DFT results

r2SCAN gives a Zn atom (neighbours O at 1.92, 1.96 and 1.97 Å; H at 1.73 Å; nearest metal Zn at 2.86 Å; 1.73 Å from the defect) at interstitial H (charge -1; as H on metal; nearest metals Zn at 1.7 Å, In at 1.9 Å, Zn at 2.9 Å, Zn at 3.3 Å and Zn at 3.4 Å) in a-InZnO (In:Zn = 1:1) (remark: not checked against measurements; a learned potential made the glass; usually not the lowest form at this charge; includes a lasting rearrangement of the glass; without the cell's charged background, about 0.2 eV higher per unit of positive charge; with the core hole its sign may differ) a Zn 1s BE shift (initial state only) vs. mean Zn BE of the defect-free film of 0.50 eV and an initial-state Zn 1s core-level binding energy shift relative to the same atom in the defect-free structure of 0.73 eV. r2SCAN predicts that a Zn atom (bonded to 5 O; 2.75 Å from the defect) at an O vacancy holding one H (charge -1; as H on metal; the missing O was bonded to 1 In, 2 Ga and 1 Zn; nearest metals Zn at 2.1 Å, In at 2.2 Å, Ga at 2.2 Å, Ga at 2.8 Å and Zn at 3.1 Å) in amorphous In-Ga-Zn oxide (In:Ga:Zn = 1:4:1) (remark: not checked against measurements; a learned potential made the glass; it may ionize in a larger cell; metals trap two of the electrons, and in HSE06 such forms are almost never as stable as charge +1; without the cell's charged background, about 0.2 eV higher per unit of positive charge; with the core hole its sign may differ) has a Zn 1s BE shift (initial state only) vs. mean Zn BE of the defect-free film of -0.28 eV and an initial-state Zn 1s core-level binding energy shift relative to the same atom in the defect-free structure of -0.37 eV. r2SCAN predicts that a Zn atom (neighbours O at 1.92, 1.93 and 2.04 Å; H at 1.69 Å; nearest metal In at 2.76 Å; 1.69 Å from the defect) at an O vacancy holding one H (charge +1; as H on metal; the missing O was bonded to 1 In, 1 Ga and 1 Zn; nearest metals Zn at 1.9 Å, In at 2.2 Å, In at 3.0 Å, Zn at 3.1 Å and Zn at 3.1 Å) in a-In–Ga–Zn–O with cation ratio In:Ga:Zn = 2:1:3 (remark: not checked against measurements; a learned potential made the glass; includes a lasting rearrangement of the glass; without the cell's charged background, about 0.2 eV higher per unit of positive charge; with the core hole its sign may differ) has a Zn 1s BE shift (initial state only) vs. mean Zn BE of the defect-free film of 0.41 eV and an initial-state Zn 1s core-level binding energy shift relative to the same atom in the defect-free structure of 0.52 eV. r2SCAN predicts that a Zn atom (bonded to 4 O; 3.33 Å from the defect) at an O vacancy (charge +2; the missing O was bonded to 2 In and 2 Zn; nearest metals Zn at 2.2 Å, Zn at 2.2 Å, Ga at 2.7 Å, In at 2.8 Å and In at 2.9 Å) in amorphous In-Ga-Zn oxide (In:Ga:Zn = 1:1:4) (remark: not checked against measurements; a learned potential made the glass; without the cell's charged background, about 0.2 eV higher per unit of positive charge; with the core hole its sign may differ) has a Zn 1s BE shift (initial state only) vs. mean Zn BE of the defect-free film of 0.02 eV and an initial-state Zn 1s core-level binding energy shift relative to the same atom in the defect-free structure of 0.09 eV. r2SCAN gives a Zn atom (bonded to 5 O; 3.45 Å from the defect) at an O vacancy (charge +2; the missing O was bonded to 1 In and 2 Ga; nearest metals Ga at 2.0 Å, In at 2.4 Å, Ga at 3.0 Å, Ga at 3.1 Å and Ga at 3.2 Å) in a-In–Ga–Zn–O with cation ratio In:Ga:Zn = 1:2:1 (remark: not checked against measurements; a learned potential made the glass; without the cell's charged background, about 0.2 eV higher per unit of positive charge; with the core hole its sign may differ) a Zn 1s BE shift (initial state only) vs. mean Zn BE of the defect-free film of -0.53 eV and an initial-state Zn 1s core-level binding energy shift relative to the same atom in the defect-free structure of -0.23 eV. r2SCAN gives a Zn atom (bonded to 5 O; 3.78 Å from the defect) at an O vacancy holding two H (charge 0; as two H on metals; the missing O was bonded to 4 Zn; nearest metals Zn at 2.0 Å, Zn at 2.1 Å, Zn at 2.4 Å, Zn at 2.8 Å and Zn at 2.9 Å) in a-GaZnO (Ga:Zn = 1:5) (remark: not checked against measurements; a learned potential made the glass; includes a lasting rearrangement of the glass; with the core hole its sign may differ) a Zn 1s BE shift (initial state only) vs. mean Zn BE of the defect-free film of -0.17 eV and an initial-state Zn 1s core-level binding energy shift relative to the same atom in the defect-free structure of 0.21 eV. r2SCAN gives a Zn atom (bonded to 4 O; 3.72 Å from the defect) at an O vacancy with one H 4.0 Å away (charge -1; as H on metal; the missing O was bonded to 2 In and 1 Ga; the metals nearest to the vacant site are Zn at 1.7 Å, In at 2.0 Å, In at 2.5 Å, Zn at 3.0 Å and Ga at 3.5 Å) in amorphous InGaZnO4 (cooled at 270 K/ps) (remark: not checked against measurements; a learned potential made the glass; it may ionize in a larger cell; metals trap two of the electrons, and in HSE06 such forms are almost never as stable as charge +1; without the cell's charged background, about 0.2 eV higher per unit of positive charge; with the core hole its sign may differ) a Zn 1s BE shift (initial state only) vs. mean Zn BE of the defect-free film of 0.28 eV and an initial-state Zn 1s core-level binding energy shift relative to the same atom in the defect-free structure of -0.06 eV. r2SCAN predicts that a Zn atom (bonded to 4 O; 2.78 Å from the defect) at interstitial H (charge -1; as H on metal; nearest metals Zn at 1.7 Å, Zn at 1.8 Å, Zn at 2.8 Å, Zn at 3.0 Å and In at 3.0 Å) in a-In–Ga–Zn–O with cation ratio In:Ga:Zn = 1:1:2 (remark: not checked against measurements; a learned potential made the glass; usually not the lowest form at this charge; without the cell's charged background, about 0.2 eV higher per unit of positive charge; with the core hole its sign may differ) has a Zn 1s BE shift (initial state only) vs. mean Zn BE of the defect-free film of -0.19 eV and an initial-state Zn 1s core-level binding energy shift relative to the same atom in the defect-free structure of -0.18 eV. r2SCAN gives a Zn atom (bonded to 4 O; to 3 O without the defect; 3.99 Å from the defect) at an O vacancy with one H 4.1 Å away (charge -1; as H on metal; the missing O was bonded to 2 Ga and 1 Zn; the metals nearest to the vacant site are Zn at 1.3 Å, Ga at 1.4 Å, Ga at 2.5 Å, Ga at 3.3 Å and Ga at 3.7 Å) in a-GaZnO (Ga:Zn = 2:1) (remark: not checked against measurements; a learned potential made the glass; metals trap two of the electrons; includes a lasting rearrangement of the glass; without the cell's charged background, about 0.2 eV higher per unit of positive charge; with the core hole its sign may differ) a Zn 1s BE shift (initial state only) vs. mean Zn BE of the defect-free film of 0.15 eV and an initial-state Zn 1s core-level binding energy shift relative to the same atom in the defect-free structure of -0.62 eV. r2SCAN gives a Zn atom (bonded to 4 O; 2.53 Å from the defect) at interstitial H (charge +1; as a hydroxyl; nearest metals Zn at 2.5 Å, In at 2.6 Å, In at 2.7 Å, In at 2.9 Å and In at 3.1 Å) in a-InZnO (In:Zn = 5:1) (remark: not checked against measurements; a learned potential made the glass; without the cell's charged background, about 0.2 eV higher per unit of positive charge; with the core hole its sign may differ) a Zn 1s BE shift (initial state only) vs. mean Zn BE of the defect-free film of 0.02 eV and an initial-state Zn 1s core-level binding energy shift relative to the same atom in the defect-free structure of -0.02 eV. r2SCAN gives a Zn atom (bonded to 4 O; 3.38 Å from the defect) at interstitial H (charge -1; as H on metal; nearest metals Zn at 1.6 Å, Zn at 1.8 Å, Ga at 2.5 Å, Zn at 3.1 Å and Zn at 3.3 Å) in a-In–Ga–Zn–O with cation ratio In:Ga:Zn = 1:3:6 (remark: not checked against measurements; a learned potential made the glass; usually not the lowest form at this charge; without the cell's charged background, about 0.2 eV higher per unit of positive charge; with the core hole its sign may differ) a Zn 1s BE shift (initial state only) vs. mean Zn BE of the defect-free film of -0.12 eV and an initial-state Zn 1s core-level binding energy shift relative to the same atom in the defect-free structure of -0.41 eV. r2SCAN gives a Zn atom (bonded to 4 O; 2.22 Å from the defect) at an O vacancy (charge +2; the missing O was bonded to 2 In and 2 Zn; nearest metals In at 2.2 Å, Zn at 2.2 Å, In at 2.4 Å, Zn at 2.5 Å and Zn at 3.2 Å) in amorphous In-Zn oxide (In:Zn = 1:5) (remark: not checked against measurements; a learned potential made the glass; the structure isn't a minimum in HSE06; without the cell's charged background, about 0.2 eV higher per unit of positive charge; with the core hole its sign may differ) a Zn 1s BE shift (initial state only) vs. mean Zn BE of the defect-free film of 0.27 eV and an initial-state Zn 1s core-level binding energy shift relative to the same atom in the defect-free structure of 0.31 eV. r2SCAN predicts that a Zn atom (bonded to 4 O; 3.90 Å from the defect) at an O vacancy holding one H (charge -1; as H on metal; the missing O was bonded to 1 In, 1 Ga and 1 Zn; nearest metals Zn at 1.9 Å, Ga at 1.9 Å, In at 2.2 Å, Ga at 3.2 Å and In at 3.7 Å) in a-In–Ga–Zn–O with cation ratio In:Ga:Zn = 3:2:1 (remark: not checked against measurements; a learned potential made the glass; metals trap two of the electrons, and in HSE06 such forms are almost never as stable as charge +1; without the cell's charged background, about 0.2 eV higher per unit of positive charge; with the core hole its sign may differ) has a Zn 1s BE shift (initial state only) vs. mean Zn BE of the defect-free film of 0.00 eV and an initial-state Zn 1s core-level binding energy shift relative to the same atom in the defect-free structure of -0.22 eV. r2SCAN gives a Zn atom (bonded to 4 O; 2.84 Å from the defect) at an O vacancy with one H 3.7 Å away (charge -1; as H on metal; the missing O was bonded to 1 In and 2 Zn; the metals nearest to the vacant site are Zn at 1.7 Å, In at 1.8 Å, Zn at 1.8 Å, Zn at 3.0 Å and In at 3.4 Å) in a-InZnO (In:Zn = 2:1) (remark: not checked against measurements; a learned potential made the glass; it may ionize in a larger cell; metals trap two of the electrons, and in HSE06 such forms are almost never as stable as charge +1; without the cell's charged background, about 0.2 eV higher per unit of positive charge; with the core hole its sign may differ) a Zn 1s BE shift (initial state only) vs. mean Zn BE of the defect-free film of -0.26 eV and an initial-state Zn 1s core-level binding energy shift relative to the same atom in the defect-free structure of 0.04 eV. r2SCAN gives a Zn atom (bonded to 4 O; 3.78 Å from the defect) at an O vacancy with one H 4.0 Å away (charge -1; as H on metal; the missing O was bonded to 2 Ga and 2 Zn; the metals nearest to the vacant site are Ga at 1.3 Å, Zn at 1.8 Å, Zn at 2.1 Å, Zn at 3.2 Å and Zn at 3.4 Å) in a-GaZnO (Ga:Zn = 1:1) (remark: not checked against measurements; a learned potential made the glass; metals trap two of the electrons; without the cell's charged background, about 0.2 eV higher per unit of positive charge; with the core hole its sign may differ) a Zn 1s BE shift (initial state only) vs. mean Zn BE of the defect-free film of -0.42 eV and an initial-state Zn 1s core-level binding energy shift relative to the same atom in the defect-free structure of 0.04 eV. r2SCAN predicts that a Zn atom (bonded to 4 O; 3.03 Å from the defect) (the lower in shift of 2 such) at an O vacancy (charge 0; the missing O was bonded to 4 Zn; nearest metals Zn at 1.2 Å, Zn at 1.5 Å, Zn at 2.6 Å, Zn at 3.0 Å and Zn at 3.0 Å) in amorphous In-Zn oxide (In:Zn = 1:3) (remark: not checked against measurements; a learned potential made the glass; it may ionize in a larger cell; includes a lasting rearrangement of the glass; with the core hole its sign may differ) has a Zn 1s BE shift (initial state only) vs. mean Zn BE of the defect-free film of -0.21 eV and an initial-state Zn 1s core-level binding energy shift relative to the same atom in the defect-free structure of 0.12 eV. r2SCAN gives a Zn atom (bonded to 4 O; to 5 O without the defect; 2.21 Å from the defect) at an O vacancy (charge 0; the missing O was bonded to 2 Ga and 1 Zn; nearest metals Ga at 0.9 Å, Ga at 2.0 Å, Zn at 2.2 Å, Zn at 2.9 Å and Ga at 3.2 Å) in a-In–Ga–Zn–O with cation ratio In:Ga:Zn = 2:3:1 (remark: not checked against measurements; a learned potential made the glass; includes a lasting rearrangement of the glass; with the core hole its sign may differ) a Zn 1s BE shift (initial state only) vs. mean Zn BE of the defect-free film of 0.43 eV and an initial-state Zn 1s core-level binding energy shift relative to the same atom in the defect-free structure of 0.38 eV. r2SCAN predicts that a Zn atom (with a share of the trapped electrons; neighbours O at 1.97, 2.06 and 2.23 Å; nearest metal Ga at 2.57 Å; 3.48 Å from the defect) at an O vacancy holding one H (charge -1; as H on metal; the missing O was bonded to 1 Ga and 3 Zn; nearest metals Zn at 1.8 Å, Zn at 1.9 Å, Ga at 2.3 Å, Zn at 2.4 Å and Zn at 3.3 Å) in amorphous Ga-Zn oxide (Ga:Zn = 1:2) (remark: not checked against measurements; a learned potential made the glass; metals trap two of the electrons, and in HSE06 such forms are almost never as stable as charge +1; includes a lasting rearrangement of the glass; without the cell's charged background, about 0.2 eV higher per unit of positive charge; with the core hole its sign may differ) has a Zn 1s BE shift (initial state only) vs. mean Zn BE of the defect-free film of 0.71 eV and an initial-state Zn 1s core-level binding energy shift relative to the same atom in the defect-free structure of 0.81 eV. r2SCAN gives a Zn atom (bonded to 4 O; 3.79 Å from the defect) at an O vacancy holding one H (charge -1; as H on metal; the missing O was bonded to 1 In, 1 Ga and 2 Zn; nearest metals Ga at 1.5 Å, Zn at 1.9 Å, In at 2.0 Å, Zn at 2.7 Å and Zn at 2.8 Å) in a-In–Ga–Zn–O with cation ratio In:Ga:Zn = 5:1:6 (remark: not checked against measurements; a learned potential made the glass; it may ionize in a larger cell; metals trap two of the electrons, and in HSE06 such forms are almost never as stable as charge +1; without the cell's charged background, about 0.2 eV higher per unit of positive charge; with the core hole its sign may differ) a Zn 1s BE shift (initial state only) vs. mean Zn BE of the defect-free film of -0.17 eV and an initial-state Zn 1s core-level binding energy shift relative to the same atom in the defect-free structure of 0.07 eV. r2SCAN gives a Zn atom (bonded to 4 O; to 5 O without the defect; 3.33 Å from the defect) at interstitial H (charge -1; as a hydroxyl; nearest metals Ga at 2.3 Å, Zn at 2.4 Å, In at 2.7 Å, Zn at 2.8 Å and In at 2.9 Å) in a-In–Ga–Zn–O with cation ratio In:Ga:Zn = 5:1:3 (remark: not checked against measurements; a learned potential made the glass; it may ionize in a larger cell; metals trap two of the electrons, and in HSE06 such forms are almost never as stable as charge +1; includes a lasting rearrangement of the glass; without the cell's charged background, about 0.2 eV higher per unit of positive charge; with the core hole its sign may differ) a Zn 1s BE shift (initial state only) vs. mean Zn BE of the defect-free film of 0.54 eV and an initial-state Zn 1s core-level binding energy shift relative to the same atom in the defect-free structure of 0.76 eV. r2SCAN gives a Zn atom (bonded to 4 O; 2.81 Å from the defect) at an O vacancy (charge +2; the missing O was bonded to 2 Ga; nearest metals Ga at 1.6 Å, Ga at 2.7 Å, Zn at 2.8 Å, Ga at 3.1 Å and In at 3.5 Å) in a-In–Ga–Zn–O with cation ratio In:Ga:Zn = 1:3:2 (remark: not checked against measurements; a learned potential made the glass; includes a lasting rearrangement of the glass; without the cell's charged background, about 0.2 eV higher per unit of positive charge; with the core hole its sign may differ) a Zn 1s BE shift (initial state only) vs. mean Zn BE of the defect-free film of 0.28 eV and an initial-state Zn 1s core-level binding energy shift relative to the same atom in the defect-free structure of 0.26 eV. r2SCAN gives a Zn atom (bonded to 3 O; to 4 O without the defect; 2.29 Å from the defect) at an O vacancy holding one H (charge -1; as H on metal; the missing O was bonded to 2 In and 2 Zn; nearest metals Zn at 1.9 Å, In at 2.2 Å, In at 2.3 Å, Zn at 2.3 Å and Zn at 3.0 Å) in a-In–Ga–Zn–O with cation ratio In:Ga:Zn = 3:1:1 (remark: not checked against measurements; a learned potential made the glass; it may ionize in a larger cell; metals trap two of the electrons, and in HSE06 such forms are almost never as stable as charge +1; without the cell's charged background, about 0.2 eV higher per unit of positive charge; with the core hole its sign may differ) a Zn 1s BE shift (initial state only) vs. mean Zn BE of the defect-free film of 0.61 eV and an initial-state Zn 1s core-level binding energy shift relative to the same atom in the defect-free structure of 0.68 eV. r2SCAN gives a Zn atom (bonded to 4 O; 3.07 Å from the defect) at an O vacancy with one H 2.5 Å away (charge -1; as H on metal; the missing O was bonded to 1 In and 3 Zn; the metals nearest to the vacant site are In at 1.6 Å, Zn at 1.8 Å, Zn at 1.8 Å, Zn at 2.1 Å and In at 3.4 Å) in a-InZnO (In:Zn = 1:2) (remark: not checked against measurements; a learned potential made the glass; it may ionize in a larger cell; metals trap two of the electrons, and in HSE06 such forms are almost never as stable as charge +1; without the cell's charged background, about 0.2 eV higher per unit of positive charge; with the core hole its sign may differ) a Zn 1s BE shift (initial state only) vs. mean Zn BE of the defect-free film of -0.23 eV and an initial-state Zn 1s core-level binding energy shift relative to the same atom in the defect-free structure of -0.11 eV.